Simulation summary

[r²SCAN+rVV10] orthorhombic Cu2SnTe3 (010) grown on cubic CoSi (110): interfacial work of separation = 1.23 J m⁻², shortest distance across the interface = 2.50 Å, contact potential Vc = -0.51 eV
[r2SCAN] S in place of Si at the interface of CoSi2(111) on Si(111), type B, 1.95×10¹⁴ per cm² (remark: a lone dopant may differ; an idealized interface; this method failed its lab check): electron Schottky barrier height = 0.27 eV, Schottky barrier height to p-type material, φBp = 0.51 eV
[r²SCAN+rVV10] Pca21 ZrO2(210) on I41/amd Mo2N(101), which rearranged (remark: this method missed its lab check): out-of-plane static permittivity of the film's bulk crystal = 22.7, bulk high-frequency dielectric constant of the film material along the film normal = 5.02
[HSE06+SOC] junction between Al0.125Ga0.875N and Al0.5625Ga0.4375N, strained to GaN (0001): conduction band offset (Al0.5625Ga0.4375N relative to Al0.125Ga0.875N) = 0.508 eV, computed bandgap of Al0.125Ga0.875N = 3.466 eV, computed bandgap of Al0.5625Ga0.4375N = 4.217 eV